First-principles data

* rhombohedral V2WMo2 (R-3m): r2SCAN meta-GGA volume 14.7 Å³ per atom
* tetragonal Pt3CuAl2 (P4/mmm): r2SCAN meta-GGA volume 14.0 Å³ per atom
* Ru3PtNi2 (Pmma): r2SCAN meta-GGA volume 12.9 Å³ per atom
* tetragonal LaY2In3 (P4/mmm): r2SCAN meta-GGA volume 27.9 Å³ per atom
* tetragonal PdNiAu6 (I4/mmm): SevenNet-l3i5 (machine-learned potential) volume 16.8 Å³ per atom
* cubic Ba6TiO8 (Fm-3m): DFT (PBEsol) volume 19.6 Å³ per atom
* orthorhombic Mg2ZnO3 (Ama2): rigid-ion Morse (force field) volume 14.8 Å³ per atom
* orthorhombic AuAgCu2 (Pmmm): PET-OMat-S (machine-learned potential) volume 14.8 Å³ per atom